DFT results

compound	system	functional	remark	desorption energy of the etch product [eV]
GaF3(01-12) with one added GaF3 unit	reaction GaI2* + F* → GaFI2(g) at the added Ga atom (originally bonded to 6 F), 2.01 nm² cell	rev-vdW-DF2//r2SCAN+rVV10	not checked against measurements	1.97
HfF4(100) with a single HfF4 unit added	reaction Hf(OCH3)3* + F* → HfF(OCH3)3(g) at the added Hf atom (originally bonded to 6 F), cell area 1.52 nm²	HSE06-D3(BJ)//r2SCAN+rVV10	not checked against measurements	2.71